Computed values

crystal  symmetry  case  functional  cell parameter a [angstrom]  unit cell dimension c [angstrom]
GeSi3C3Sn  P3m1  biaxially strained by -1.5% in the ordered crystal's own (0001) plane  PBEsol  3.302  11.49